At the r²SCAN level, a neutral O vacancy in petedunnite (CaZnSi2O6) in C2/c (site 8f at 0.14 0.25 0.68, O-rich) shows a formation energy of 5.74 eV.
At the r2SCAN+rVV10 level, a neutral Te vacancy in Bi2GeTe4 in R-3m (site 6c at 0 0 0.13, Te-rich) shows a formation energy of 1.65 eV.
At the r²SCAN level, a neutral Pt vacancy in HfPtSi in Pnma (Pt-rich) shows a formation energy of 3.02 eV.
According to r²SCAN, a neutral Ag vacancy defect (VAg) in cubic ZrCu4Ag in F-43m (Ag-rich growth conditions) (remark: ends as Cu on Ag's site beside a vacancy of Cu) has a formation energy of 1.40 eV.
According to r²SCAN, a neutral Pd vacancy defect (VPd) in hexagonal TiPdGe in P-62m (Pd-rich growth conditions) has a formation energy of 1.58 eV.
According to r²SCAN, a neutral Ge vacancy defect (VGe) in L12 Fe3Ge (Ge-rich growth conditions) has a formation energy of 2.36 eV.
At the r2SCAN+rVV10 level, a neutral O vacancy in B2S2O9 in C2 (site 4c at 0.17 0.35 0.58, O-rich) shows a formation energy of 1.94 eV.
At the r2SCAN+rVV10 level, a neutral Ta vacancy defect (VTa) in monoclinic TaPNCl7 in P21/c (Ta-rich growth conditions) shows a formation energy of 10.28 eV.
At the r²SCAN level, a neutral Ag vacancy defect (VAg) in tetragonal Ag6GeO4(SO4) in I41/amd (lattice site 8e, (x, y, z) = (0, 0.25, 0.11), at the Ag-rich chemical potential) shows a formation energy of 0.80 eV.
At the r²SCAN level, a neutral S vacancy defect (VS) in cubic ordered Cd0.25Zn0.75S in P-43m (S-rich growth conditions) shows a formation energy of 3.45 eV.
At the r²SCAN level, a neutral Fe vacancy defect (VFe) in tetragonal Fe3Co4Al in P4/mmm (Wyckoff position 1a at (0, 0, 0), Fe-rich limit) (remark: ends as Co on Fe's site beside a vacancy of Co) shows a formation energy of 2.46 eV.
At the r²SCAN level, a neutral Ta vacancy defect (VTa) in double perovskite Ba2ScTaO6 (Ta-rich growth conditions) shows a formation energy of 17.20 eV.
According to r²SCAN, a neutral Ir vacancy defect (VIr) in cubic La4MgIr in F-43m (Ir-rich growth conditions) has a formation energy of 2.74 eV.
At the r²SCAN level, a neutral Ti vacancy in ε-Ti2N in P42/mnm (Ti-rich) shows a formation energy of 3.82 eV.
According to r2SCAN+rVV10, a neutral Se vacancy defect (VSe) in tetragonal SeO2 (selenium dioxide) in P42/mbc (Se-rich growth conditions) has a formation energy of 4.43 eV.
According to r²SCAN, a neutral O vacancy defect (VO) in rhombohedral BiAlO3 in R3m (O-rich growth conditions) (remark: Another defect let the crystal relax to a form that is 3 meV per atom lower, so the crystal is unstable at 0 K, and these numbers are for the undistorted form) has a formation energy of 5.10 eV.